DFT results

LDA (VWN) gives a (001) film of CeTeCl (about 8 Å thick) a N(E) within ~0.2 eV of EF of 3.927 states/eV per atom, an electron spin polarization in an energy window around EF of 99.70 % and a largest local magnetic moment (spin contribution) of 1.002 Bohr magnetons.

LDA predicts that Ti2WB2 [P4/mbm] has a N(E) within ~0.2 eV of EF of 0.476 states/eV per atom.

HSE06 predicts that Ga3PdLa3Ge2 [P-62m] has a N(E) within ~0.2 eV of EF of 0.331 states/eV per atom.

optB86b-vdW gives AlCuNiNb [F-43m] a N(E) within ~0.2 eV of EF of 0.590 states/eV per atom and an average electron speed at the Fermi level of 3.731 10⁵ m/s.

vdW-DF3-opt1 predicts that the (101) facet of Ga4V2Hf [I4/mmm] (4.0 Å film) has a N(E) within ~0.2 eV of EF of 1.050 states/eV per atom.

optB86b-vdW gives the (110) surface of TiVMoCo [P4mm] (4.3 Å film) a N(E) within ~0.2 eV of EF of 1.228 states/eV per atom.

HSEsol predicts that a (110)-oriented slab of In2Sc3Mg (about 8 Å thick) has a N(E) within ~0.2 eV of EF of 0.826 states/eV per atom.

r2SCAN gives the (100) facet of ZnPd6Si [I4/mmm] (10.1 Å film) (remark: doubtful) a N(E) within ~0.2 eV of EF of 0.519 states/eV per atom.

PBEsol gives the (001) facet of Au4Sc [I4/m] (4.0 Å film) a N(E) within ~0.2 eV of EF of 0.509 states/eV per atom.

HISS gives the (010) facet of Sn3Pd2RhYLa2 [Amm2] (13.1 Å film) a N(E) within ~0.2 eV of EF of 0.337 states/eV per atom.

BEEF-vdW predicts that the (010) facet of Sn5In [Cmmm] (7.2 Å film) (remark: doubtful) has a N(E) within ~0.2 eV of EF of 0.831 states/eV per atom.

PBEsol predicts that a (001)-oriented slab of AgRu5Y6 (about 7 Å thick ({110} on the underlying cubic axes)) has a N(E) within ~0.2 eV of EF of 1.196 states/eV per atom.

LDA predicts that the (100) facet of MoSi2-type AlAu2 (11.7 Å film) has a N(E) within ~0.2 eV of EF of 0.281 states/eV per atom.

HSE06 predicts that a (101)-oriented slab of Al4Cr (about 12 Å thick ({215} on the underlying tetragonal axes), with In for the outermost Al) has a N(E) within ~0.2 eV of EF of 0.333 states/eV per atom, an electron spin polarization in an energy window around EF of -23.80 % and a largest local magnetic moment (spin contribution) of 3.549 Bohr magnetons.

r2SCAN gives the (100) facet of InY4Se3 [I4/mmm] (11.6 Å film) (remark: doubtful) a N(E) within ~0.2 eV of EF of 0.311 states/eV per atom.

r2SCAN predicts that a (001)-oriented slab of Ir4LaGe6 (about 9 Å thick (on the ordered crystal's own axes), with Si for the outermost Ge) has a N(E) within ~0.2 eV of EF of 0.284 states/eV per atom.

BEEF-vdW gives HfFeGe [I4/mmm] a N(E) within ~0.2 eV of EF of 0.605 states/eV per atom, an electron spin polarization in an energy window around EF of -2.73 % and a largest local magnetic moment (spin contribution) of 2.178 Bohr magnetons.

vdW-DF-C09 predicts that the (110) facet of CoCrTi2 [Fm-3m] (4.2 Å film) has a N(E) within ~0.2 eV of EF of 1.399 states/eV per atom, an electron spin polarization in an energy window around EF of -35.51 % and a largest local magnetic moment (spin contribution) of 2.434 Bohr magnetons.

TM gives the (001) facet of AgMgBa [Pnma] (17.9 Å film) (remark: doubtful) a N(E) within ~0.2 eV of EF of 0.759 states/eV per atom.

HISS predicts that a (10-10)-oriented slab of Ga2VZr6 (about 13 Å thick (on the ordered crystal's own axes)) has a N(E) within ~0.2 eV of EF of 0.736 states/eV per atom.

PBEsol predicts that rutile MoO2 [P42/mnm] has a N(E) within ~0.2 eV of EF of 0.539 states/eV per atom and an electron spin polarization in an energy window around EF of 36.53 %.

HSE06 gives Ni7As2Te [I4/mmm] a N(E) within ~0.2 eV of EF of 0.416 states/eV per atom.

HSEsol+SOC gives the (010) facet of SnCuNb [Pnma] (3.9 Å film) a N(E) within ~0.2 eV of EF of 0.442 states/eV per atom.

optB88-vdW gives a (100)-oriented slab of Au3SbBi2 (about 14 Å thick ({11-20} on the underlying hexagonal axes)) a N(E) within ~0.2 eV of EF of 0.435 states/eV per atom.